First-principles data

Formula & Symmetry & System & Method & Workfunction [eV] \\
\hline
Nb$_{4}$RhPt$_{3}$(110) & P4/mmm, no. 123 & 7.9 Å slab & r2SCAN+SOC & 4.49 \\
Ti5Ir6Zn & Immm & (001) surface, 6.2 Å film & r²SCAN & 4.76 \\